Within PET-OMat-S (machine-learned potential), ZrTi₂CuIn₂ (space group I4/mmm, no. 139) (remark: without LO-TO splitting) is found to have a highest optical phonon frequency at Γ of 234 1/cm.
Within PBEsol, In4BiSb3 (space group I4mm) (at 1 GPa) (remark: without LO-TO splitting) is found to have a highest optical phonon frequency at Γ of 143 1/cm.
InRhPdZn (space group F-43m) (on the lattice of CdRhPdZn) was studied in PET-OMAD-S (machine-learned potential) (remark: without LO-TO splitting), where its highest optical phonon frequency at Γ equals 198 1/cm.
ScAlN2 (space group Cmmm) was studied in PET-OMAD-S (machine-learned potential) (remark: without LO-TO splitting), where its highest optical phonon frequency at Γ equals 667 1/cm.
Within PET-OMAD-S (machine-learned potential), delta-Pd2Al3 (space group P-3m1) (at 3 GPa) (remark: without LO-TO splitting) is found to have a highest optical phonon frequency at Γ of 351 1/cm.
Rh₂PtNiAl₄ (space group R3̄m, no. 166) was studied in PET-OMat-S (machine-learned potential) (remark: without LO-TO splitting), where its highest optical phonon frequency at Γ equals 323 1/cm.
CaYC4 (space group Cmmm) (+1% uniaxial strain along [001]) was studied in HSE06 (remark: without LO-TO splitting), where its highest optical phonon frequency at Γ equals 1865 1/cm.
ZrSn₂S₅Se (space group P3m1, no. 156) (-0.8% isotropic strain within the (0001) plane) was studied in PET-OMat-S+D3(BJ) (machine-learned potential) (remark: without LO-TO splitting), where its highest optical phonon frequency at Γ equals 356 1/cm.
Sr₂AlNbO₆ (space group P4/mmm, no. 123) was studied in MACE-MPA-0 (machine-learned potential) (remark: without LO-TO splitting), where its highest optical phonon frequency at Γ equals 695 1/cm.
BaCuP (space group P6₃/mmc, no. 194) was studied in PET-MAD-S 1.6 (machine-learned potential) (remark: without LO-TO splitting), where its highest optical phonon frequency at Γ equals 218 1/cm.
Within rVV10, Ba2TeI2 (space group R-3m) (remark: without LO-TO splitting) is found to have a highest optical phonon frequency at Γ of 118 1/cm.
Within PET-OMAD-S (machine-learned potential), MgRh₅ (space group R32, no. 155) (at p = 12 GPa) (remark: without LO-TO splitting) is found to have a highest optical phonon frequency at Γ of 361 1/cm.
Al4NAs3 (space group Amm2) was studied in HSE06 (remark: without LO-TO splitting), where its highest optical phonon frequency at Γ equals 561 1/cm.
In₄AlGaP₂As₄ (space group Cm, no. 8) was studied in HSE06 (remark: without LO-TO splitting), where its highest optical phonon frequency at Γ equals 359 1/cm.
ordered Cd₀.₅Hg₀.₅Te (space group I4̄2d, no. 122) was studied in r2SCAN (remark: without LO-TO splitting), where its highest optical phonon frequency at Γ equals 148 1/cm.
Within r2SCAN, Ba₂TiTaO₆ (space group Fm3̄m, no. 225) (remark: without LO-TO splitting) is found to have a highest optical phonon frequency at Γ of 733 1/cm.
PdPtSi (space group F4̄3m, no. 216) was studied in LDA (remark: without LO-TO splitting), where its highest optical phonon frequency at Γ equals 339 1/cm.
MgHgTe2 (space group Pmn21) (at 2 GPa) was studied in HSE06 (remark: without LO-TO splitting), where its highest optical phonon frequency at Γ equals 280 1/cm.
RuNO₂F₆ (space group Cmmm, no. 65) (at p = 4.5 GPa) was studied in r2SCAN+D3(BJ) (remark: without LO-TO splitting), where its highest optical phonon frequency at Γ equals 2461 1/cm.
Cs2SeCl4Br2 (space group I4/mmm) (+3% biaxial strain in the (001) plane, other dimensions held) was studied in r2SCAN (remark: without LO-TO splitting), where its highest optical phonon frequency at Γ equals 257 1/cm.
Within r2SCAN, Pb₆S₅Se (space group C2/m, no. 12) (remark: without LO-TO splitting) is found to have a highest optical phonon frequency at Γ of 222 1/cm.
WVS3Se (space group P3m1) (+1% biaxial strain in the (0001) plane) was studied in rVV10 (remark: without LO-TO splitting), where its highest optical phonon frequency at Γ equals 391 1/cm.
Hf₂Mn (space group I4/mmm, no. 139) (fixed Ta₂Mn cell) was studied in PBEsol (remark: without LO-TO splitting), where its highest optical phonon frequency at Γ equals 232 1/cm.
Within PET-MAD-S 1.6 (machine-learned potential), Cs₂CaCd₂Te₄ (space group C2/m, no. 12) (remark: without LO-TO splitting) is found to have a highest optical phonon frequency at Γ of 188 1/cm.